Calculated properties

* SnZrS4, slab model of the (110) surface, ~8 Å thick ({100} of the parent cubic lattice): DFT-PBEsol electron affinity 5.30 eV
* Ge5Si [Imm2, No. 44], (010) face, H-capped slab of thickness 6.1 Å: DFT-PBE electron affinity 3.51 eV